| Compound | Symmetry | Functional | Calculated Eg (with SOC) [eV] |
|---|---|---|---|
| ordered Pd2Sb0.5P0.5 | Cmc21 | HSE06 | 0.00 |
| AgInSn | Cm | r2SCAN | 0.00 |
| BaPd2SbP | I4/mmm | HSE06 | 0.00 |
| Fe3Pd4Pt | Pmma | r2SCAN | 0.00 |
| USn4Se7 | Cm | r2SCAN+rVV10 | 0.00 |
| TiPt2Cu | I4/mmm | r2SCAN | 0.00 |
| Ca5Ga5Sn | P-6m2 | r2SCAN | 0.00 |
| Y2Rh4Sn3 | Cmce | r2SCAN | 0.00 |